First-principles data

When an O atom (bonded to 1 Ga and 3 Zn; 3.27 Å from the defect) at interstitial H (charge +1; as a hydroxyl; nearest metals Ga at 2.4 Å, Ga at 2.6 Å, Zn at 2.7 Å, Zn at 2.9 Å and In at 3.2 Å) in low-density a-InGaZnO4 (ρ = 4.75 g/cm³) is calculated with LAK on r²SCAN geometries (remark: such values missed their lab check; a learned potential made the glass), the oxygen-17 quadrupolar coupling C_Q is -2.05 MHz.
We ran LAK on r²SCAN geometries on an O atom (bonded to 2 In and 2 Zn at 1.97 to 2.21 Å) in amorphous multicomponent oxide with In, Ga and Zn cations in a mole ratio of 1:2:1 (quenched, defect-free, sample ID 4) (remark: such values missed their lab check; a learned potential made the glass) and found that its oxygen-17 quadrupolar coupling C_Q is 2.78 MHz.
When an O atom (bonded to 2 In and 1 Ga; 3.29 Å from the defect) at an O vacancy (charge 0; the missing O was bonded to 3 In; nearest metals In at 1.5 Å, In at 2.1 Å, In at 2.5 Å, Zn at 2.8 Å and Zn at 3.3 Å) in amorphous multicomponent oxide with In, Ga and Zn cations in a mole ratio of 4:2:3 is calculated with LAK on r²SCAN geometries (remark: such values missed their lab check; a learned potential made the glass), the oxygen-17 quadrupolar coupling C_Q is 3.91 MHz.
We ran LAK on r²SCAN geometries on an O atom (bonded to 3 Ga; 2.46 Å from the defect) at an O vacancy (charge +2; the missing O was bonded to 3 Ga; nearest metals Ga at 2.1 Å, Ga at 2.1 Å, Ga at 2.3 Å, Ga at 2.7 Å and Ga at 3.1 Å) in Ga2O3 with an amorphous structure (remark: such values missed their lab check; a learned potential made the glass) and found that its oxygen-17 quadrupolar coupling C_Q is 5.65 MHz.
We ran LAK on r²SCAN geometries on an O atom (bonded to 2 In and 2 Zn at 1.99 to 2.29 Å) in amorphous In-Ga-Zn oxide (In:Ga:Zn = 5:1:6) (defect-free, quenched sample 1) (remark: such values missed their lab check; a learned potential made the glass) and found that its oxygen-17 quadrupolar coupling C_Q is -2.52 MHz.
We ran r²SCAN with semicore states on an O atom (bonded to 1 In, 1 Ga and 2 Zn at 1.84 to 2.38 Å) in amorphous multicomponent oxide with In, Ga and Zn cations in a mole ratio of 2:1:3 (quenched, defect-free, sample ID 2) (remark: such values missed their lab check; a learned potential made the glass) and found that its oxygen-17 quadrupolar coupling C_Q is 2.13 MHz.
We ran HSE06 on r²SCAN geometries on an O atom (bonded to 2 In and 2 Zn; 3.37 Å from the defect) at an O vacancy (charge +2; the missing O was bonded to 2 In and 1 Zn; nearest metals In at 2.0 Å, In at 2.1 Å, Zn at 2.8 Å, Zn at 3.3 Å and Zn at 3.5 Å) in amorphous In-Zn mixed oxide with a molar In-to-Zn ratio of 1:1 (remark: such values missed their lab check; a learned potential made the glass; the sign means little, as η is near 1) and found that its oxygen-17 quadrupolar coupling C_Q is -2.70 MHz.
When an O atom (of a hydroxyl; neighbours Zn at 2.00 Å (which has 4 O), In at 2.17 Å (6 O), In at 2.24 Å (6 O); H at 1.020 Å; 1.02 Å from the defect) at interstitial H (charge +1; as a hydroxyl; nearest metals Zn at 2.3 Å, Zn at 2.4 Å, In at 2.4 Å, Zn at 2.4 Å and In at 2.8 Å) in amorphous In-Zn mixed oxide with a molar In-to-Zn ratio of 1:2 is calculated with HSE06 on r²SCAN geometries (remark: such values missed their lab check; a learned potential made the glass; the sign means little, as η is near 1), the oxygen-17 quadrupolar coupling C_Q is -3.19 MHz and the quadrupole asymmetry parameter η is 0.92.
When an O atom (bonded to 2 In and 1 Zn; 3.05 Å from the defect) at interstitial H (charge -1; as a hydroxyl; nearest metals Zn at 2.6 Å, In at 2.8 Å, In at 2.9 Å, In at 3.1 Å and In at 3.1 Å) in amorphous In-Ga-Zn oxide (In:Ga:Zn = 5:1:3) is calculated with DFT-r2SCAN (remark: such values missed their lab check; a learned potential made the glass; metals trap two of the electrons, and in HSE06 such forms are almost never as stable as charge +1; includes a lasting rearrangement of the glass), the oxygen-17 quadrupolar coupling C_Q is 4.74 MHz and the quadrupole asymmetry parameter η is 0.48.
When an O atom (bonded to 1 In, 1 Ga and 2 Zn at 1.96 to 2.28 Å) in amorphous multicomponent oxide with In, Ga and Zn cations in a mole ratio of 1:1:2 (quenched, defect-free, sample ID 6) is calculated with r²SCAN with semicore states (remark: such values missed their lab check; a learned potential made the glass), the oxygen-17 quadrupolar coupling C_Q is -2.68 MHz.
When an O atom (bonded to 1 In, 1 Ga and 2 Zn; 2.91 Å from the defect) at an O vacancy (charge +2; the missing O was bonded to 2 In and 2 Zn; nearest metals Zn at 2.1 Å, In at 2.4 Å, In at 2.5 Å, Zn at 2.5 Å and In at 3.2 Å) in amorphous In-Ga-Zn oxide (In:Ga:Zn = 3:1:2) is calculated with HSE06 on r²SCAN geometries (remark: such values missed their lab check; a learned potential made the glass), the oxygen-17 quadrupolar coupling C_Q is -3.22 MHz.
When an O atom (bonded to 3 In and 1 Zn; 3.40 Å from the defect) at an O vacancy (charge 0; the missing O was bonded to 3 In and 1 Zn; nearest metals In at 1.7 Å, In at 2.1 Å, Zn at 2.3 Å, In at 2.4 Å and Zn at 3.3 Å) in amorphous multicomponent oxide with In, Ga and Zn cations in a mole ratio of 4:1:1 is calculated with DFT-r2SCAN (remark: such values missed their lab check; a learned potential made the glass; it may ionize in a larger cell), the oxygen-17 quadrupolar coupling C_Q is 1.85 MHz and the quadrupole asymmetry parameter η is 0.78.
We ran DFT-r2SCAN on an O atom (bonded to 2 Ga and 2 Zn; 3.05 Å from the defect) at interstitial H (charge -1; as a hydroxyl; nearest metals Ga at 2.3 Å, Zn at 2.4 Å, Ga at 2.7 Å, Ga at 2.8 Å and Zn at 2.9 Å) in amorphous Ga-Zn mixed oxide with a molar Ga-to-Zn ratio of 1:2 (remark: such values missed their lab check; a learned potential made the glass; metals trap two of the electrons, and in HSE06 such forms are almost never as stable as charge +1; the sign means little, as η is near 1) and found that its oxygen-17 quadrupolar coupling C_Q is 3.71 MHz and its quadrupole asymmetry parameter η is 0.92.